Calculated properties

Si(110) surface with each topmost Si atom bonded to one H atom, etch step (*Si)(*SiH)SiI2 → the surface without it + SiI2(g) (SiI2 leaving; once the site has reacted with 1 HI), in-plane cell area of 1.25 nm² by HSE06-D3(BJ)//r2SCAN+rVV10 (remark: its k-points omit Γ, so the gap may be too wide) → calculated band gap of the thin slab before the reaction step, including surface states 2.21 eV, E_HOMO − E_vac of the slab before reaction -5.83 eV, slab LUMO energy vs. vacuum before the reaction step -3.62 eV, calculated Eg of the thin slab at the TS, surface states included 1.24 eV, calculated HOMO–LUMO gap of the thin slab after the step (including surface states, any gaseous product removed) 2.29 eV, E_HOMO − E_vac of the slab (after the step, any gaseous product desorbed) -5.56 eV
cubic gallium(III) arsenide, As_Ga–Be_Ga complex, charge 0, Cs symmetry, local vibrational mode: the 3rd highest of 3 by HSE06 at r2SCAN's lattice → harmonic mode frequency ω (64-site supercell, Brillouin zone sampled at one point) 478 cm^-1
near-interface O vacancy in HfO2/GaN(0001), 1.9 Å into amorphous HfO2 from interface 2 (N face, (000-1), of GaN), site bonded to 2 Hf, EF at the GaN VBM, relative to O2 molecules by r²SCAN (remark: one site in one model; a nearby site is lower; a lower state of another sort isn't counted; includes a wider rearrangement of the stack; not converged with the cell's size; a lower structure may be missing; not checked against measurements) → formation energy, charge state +2 1.10 eV
adsorbate-free Al(111) surface, ordered monolayer of the thiol C12H23F3S (R-SH → RS* + ½ H2, R = 12,12,12-trifluorododecyl), 4.84 × 10¹⁴ molecules/cm², 1 per cell by rev-vdW-DF2 (remark: not checked against measurements) → work function Φ of the uncoated substrate 4.32 eV
amorphous phase of GeSe2, one HCl molecule, guest in the most stable position of one cell, its centre 1.82 Å from the nearest atom of the empty glass, nearest guest–host pair H–Se at 2.30 Å by r2SCAN+rVV10 (remark: not checked against measurements; a learned potential made the glass; counted from a lower form of the glass) → ΔE_sol (free gas → dissolved state, negative if exothermic) -0.42 eV, ZPE term in the dissolution energy 0.04 eV
MoSi2(112) surface reaction MoBr4* → MoBr3* + Br* (tetragonal structure, Si-terminated slab, 6.5 at./nm² of preadsorbed Br), A = 1.24 nm² by optB88-vdW//rev-vdW-DF2 (remark: the same calculation in rev-vdW-DF2 missed its lab check on clean surfaces' barriers; the layer has a lower arrangement that the search missed; the saddle has no imaginary mode on a rigid slab; the surface itself rearranges; the layer rearranges into a higher form than its reference, and a lower one may exist; getting through the layer probably has a higher barrier; it binds differently on the clean surface) → ΔΔE_TS (covered − clean, each vs. gas phase) 4.04 eV
a single Mn adatom at a B step (with a triangular microfacet) of Au(111) by transition-state theory on PBEsol with r2SCAN+rVV10's prefactor (remark: the same calculation in r2SCAN+rVV10 missed its lab check on barriers; the adatom is metastable, as it's lower once it enters or rearranges the surface; the prefactor is assumed, and may be tenfold off; only a scale, as the barrier is under 3 kT) → per-path rate constant for interlayer exchange down the step at 25 °C 2.7e+11 s⁻¹, per-path rate constant for interlayer exchange down the step at 100 °C 4.1e+11 s⁻¹, per-path rate constant for interlayer exchange down the step at 250 °C 6.7e+11 s⁻¹, per-path rate constant for interlayer exchange down the step at 400 °C 8.9e+11 s⁻¹
clean AlN(10-10) slab, C atom (bonded to 3 H and N; one of 8 alike) of intact adsorbed Hf(NMe2)4, adsorbed at a surface density of 0.59 × 10¹⁴ per cm² by PBEsol ΔSCF on r2SCAN+rVV10 geometries (remark: not checked against measurements; partly dissociated, with a bond stretched by over 18%) → C 1s CLS referenced to C bonded to 3 H and N in free Hf(NMe2)4, average of 8 like atoms 0.13 eV
wurtzite zinc(II) oxide (space group No. 186), Ir_Zn by r²SCAN (remark: this charge state isn't settled) → iridium Bader net charge at a total defect charge of +1 1.29 e
a bilayer of GaSe-type Ga2SSe (Se-Ga-Ga-S from the bottom) on GaSe-type Ga2SSe (S-Ga-Ga-Se from the bottom) sliding from AbbA BccB to AbbA CaaC stacking, sites lettered from the bottom, anions in capitals by DFT-LDA (remark: not checked against measurements) → 2D stiffness coefficient C11 of a single layer 86.5 N/m, 2D stiffness coefficient C12 of a single layer 20.5 N/m
gas-phase dissociation LaH(NMe2)2 → LaH(NMe2) + NMe2 by PBE0-D3(BJ)//ωB97X-D3(BJ) (remark: not checked against measurements) → energy required to break the bond at T = 0 K 3.44 eV
Ge(001)-(2×1), bare except at the reaction site, reaction B(C2H5)2* → BC2H5* + H* + C2H4(g) (β-hydride elimination; the group's β H atom goes to a surface Ge atom that is three or more bonds from its site) at the two atoms of one dimer (Ge-B(C2H5)2 and Ge-H), surface supercell of 2.56 nm² by HSE06-D3(BJ)//r2SCAN+rVV10 (remark: not checked against measurements; a spin crossing wasn't calculated; its electronic state is in doubt; the saddle covers only part of the step) → activation energy Ea 1.75 eV, reverse barrier height with respect to the products in their adsorbed state 0.25 eV